DFT results

Calculations on the reaction MoCp2Cl2* → MoCpCl2* + (Cp)* on Mo(110) precovered with 11.4 H per nm² (A = 1.75 nm²) with rev-vdW-DF2 (remark: this method missed its lab check on clean surfaces' barriers; any barrier to entering the layer is left out; DFT didn't follow the whole path) yield an energy of the transition state relative to the gas-phase reactant of -1.01 eV.
With RPBE//rev-vdW-DF2, we obtain for the reaction Rh(C2H4)2(acac)* → Rh(CH3C(O)CHC(CH2)O)(C2H4)2* + H* on Rh(111) precovered with 10.2 O per nm² (1.57 nm² cell, acac: acetylacetonate) (remark: any barrier to entering the layer is left out) an energy of the transition state relative to the gas-phase reactant of 2.04 eV.
With r2SCAN+rVV10//rev-vdW-DF2, we obtain for the reaction N2H4* → 2 NH2* on Ir(211) precovered with 1.6 hfac per nm² (1.82 nm² cell, hfac: hexafluoroacetylacetonate) (remark: the same calculation in rev-vdW-DF2 missed its lab check on clean surfaces' barriers; any barrier to entering the layer is left out) an energy of the transition state relative to the gas-phase reactant of -2.66 eV.
Calculations on the reaction Ru(PhEt)(chd)* → Ru(PhEt)* + chd* on Ru(10-11) (PhEt: ethylbenzene, chd: 1,3-cyclohexadiene) with r2SCAN+rVV10//rev-vdW-DF2 (remark: the same calculation in rev-vdW-DF2 missed its lab check; only an estimate, as no saddle converged) yield an energy of the transition state relative to the gas-phase reactant of -0.35 eV.